[r²SCAN] Al3Pt4Hf (space group R-3m): spectral width of the hyperbolic regime = 0.00 eV, mean imaginary dielectric constant ε₂ due to interband transitions at wavelengths of 800 to 2500 nm = 41
[r²SCAN] Mg3Zn2In2 (space group C2/m): maximum ρλ over the transport axes = 13.3 ×10⁻¹⁶ Ω m²
[r²SCAN] NiFeSrAs2 (space group I-4m2): shortest Fe–As distance = 2.37 angstrom, shortest Ni–As distance = 2.37 angstrom, shortest Sr–As distance = 3.30 angstrom
[HSE06] Pu2ONBr (space group C2/m): computed minimum direct energy gap = 1.97 eV
[r2SCAN+rVV10] Sn3Ag2Se4 (space group C2/m): bulk/shear modulus ratio = 2.06, vl = 3.24 km/s, transverse wave speed cT = 1.76 km/s, average elastic wave velocity vm = 1.96 km/s, Debye temperature = 200 K, amorphous limit of the lattice thermal conductivity = 0.44 W/(m K)
[r²SCAN] LaRh2GaP (space group P4/nmm): ε2^inter(0.5 eV) = 78, ε2^inter(0.75 eV) = 38, ε2^inter(1 eV) = 17, ε2^inter(1.25 eV) = 16, ε2^inter(1.5 eV) = 18, ε2^inter(2 eV) = 13
[r²SCAN] MnSc3C4 (space group Immm): maximum ρλ over the transport axes = 109 ×10⁻¹⁶ Ω m²
[r²SCAN] La4K5Si4O16F (space group I-4): stiffness coefficient c16 = -10.4 GPa
[r²SCAN] Y2Sc5 (space group C2/m): average Bader charge of Y = 0.40 e, average Bader charge of Sc = -0.14 e
[r²SCAN] GaRhTi (space group P63/mmc): Ti 3d contribution to N(EF) in states per eV per Ti atom = 0.55, Rh 4d contribution to N(EF) in states per eV per Rh atom = 0.29, Ga 4s contribution to N(EF) in states per eV per Ga atom = 0.010, Ga 4p contribution to N(EF) in states per eV per Ga atom = 0.14
[r²SCAN] Al5Ni4Co (space group P4/mmm): Co 3d contribution to N(EF) in states per eV per Co atom = 0.51, Ni 3d contribution to N(EF) in states per eV per Ni atom = 0.44, Al 3p contribution to N(EF) in states per eV per Al atom = 0.21
[r²SCAN] CoFe2Ti3 (space group P4/mmm): maximum ρλ over the transport axes = 12.7 ×10⁻¹⁶ Ω m², transport spin polarisation = 49 %
[r²SCAN] Ba2AgZn3Al4 (space group P-4m2): atomic volume = 22.8 Å3/atom
[r²SCAN] RuCrV (space group P4/nmm) (remark: With all its spins parallel, the crystal lies 65 meV per spin above this order in r2SCAN, which is far less than in the model. So its spins don't follow the model, and none of these values can be relied on): Néel point = 1300 K, mean-field ordering temperature = 2500 K, Curie–Weiss temperature = -3670 K, magnon bandwidth = 1110 meV, maximum spin-wave velocity = 220 km/s, minimum spin-wave velocity = 90 km/s
[r2SCAN+U shifted to the HSE06 gap] VMgSiO5 (space group Cc): direct-transition absorption onset at α = 1 × 10⁴ cm⁻¹ = 3.23 eV, computed absorption onset relative to the band gap = 0.30 eV, direct-transition absorption onset at α = 10 × 10⁴ cm⁻¹ = 5.07 eV, direct-transition absorption coefficient α(589 nm) = 0.00 per μm, ideal solar cell efficiency for a 0.5 μm thick absorber with direct absorption only = 2.7 %
[r²SCAN] IrY3Ca (space group P21/m): μ0M = 0.039 T, Fermi-level spin polarization = 3 %
[r2SCAN shifted to the HSE06 gap] PbCaSr (space group Pnma): refractive index for 589 nm light polarised parallel to the a-axis = 3.64, refractive index at 589 nm for light polarized along b = 3.46, refractive index along the c axis at 589 nm = 4.14
[r2SCAN+rVV10] ThK2GeTe4 (space group P2/m): shortest Ge–Te distance = 3.05 angstrom, shortest Th–Te distance = 3.10 angstrom, shortest K–Te distance = 3.47 angstrom
[r²SCAN] AuRu2Ta (space group P4/mmm): mean Bader atomic volume of tantalum = 12.4 Å3, mean Bader atomic volume of ruthenium = 15.3 Å3, mean Bader atomic volume of gold = 17.4 Å3
[r²SCAN] In3Zr5S (space group P63/mcm): bulk modulus B = 112 GPa
[r²SCAN] Zr3Rh4 (space group R-3): shortest Zr–Rh distance = 2.67 angstrom, Rh–Rh nearest-neighbor distance = 2.78 angstrom
[r²SCAN] half-Heusler BiNiZr: density of electronic states at εF = 0.65 per eV per atom
[r²SCAN] AgGeF6 (space group P-1): mean Bader atomic volume of silver = 15.3 Å3, mean Bader atomic volume of germanium = 5.5 Å3, mean Bader atomic volume of fluorine = 13.8 Å3
[r²SCAN] InZn8Ca3 (space group R3m): computed energy band gap = 0.00 eV
[r2SCAN shifted to the HSE06 gap] LaAgO2 (space group P63/mmc): long-wavelength refractive index = 2.06, electronic dielectric constant = 4.24, optical constant n at 589 nm = 2.14, long-wavelength refractive-index anisotropy = 0.067, birefringence value (Δn) at λ = 589 nm = 0.089, νd = 19
[r2SCAN+U shifted to the HSE06 gap] FeP2O7 (space group P21): refractive index at 589 nm for light polarized along b = 0.86, n at 589 nm along the indicatrix axis 38° from the crystallographic c axis = 1.10, n (λ = 589 nm, E at 23° to a) = 2.02
[r2SCAN+rVV10] YTeS (space group Immm): spectral reflectance R(λ) at 450 nm = 25 %, spectral reflectance R(λ) at 550 nm = 39 %, spectral reflectance R(λ) at 633 nm = 43 %, spectral reflectance R(λ) at 650 nm = 43 %
[r²SCAN] FePTe (space group P21/c): average Bader charge of Fe = 0.31 e, average Bader charge of P = -0.33 e, average Bader charge of Te = 0.02 e
[r²SCAN] CuRh4Y5 (space group P4/mmm): ħω_p (intraband, unscreened) = 4.31 eV, lowest bare plasma energy over all polarisations = 3.95 eV, lowest bulk plasmon energy = 11.48 eV, plasmonic figure of merit −ε′/ε″ at 633 nm = 0.66, solar absorptance of an opaque sample = 39 %, daylight transmission at 10 nm thickness = 48 %
[r2SCAN+U] MoNbCrO6 (space group C2/c): atomic volume = 10.9 Å3/atom
[r²SCAN] Ba5Si6 (space group Cmmm): average Bader charge of Ba = 1.10 e, average Bader charge of Si = -0.92 e
[r2SCAN+rVV10] Sr2SnSe4 (space group P21/m): electron effective mass along b = 0.32 m0, electron m* at 2° relative to the c axis = 0.34 m0, me* at 2° from the (100) plane normal = 1.1 m0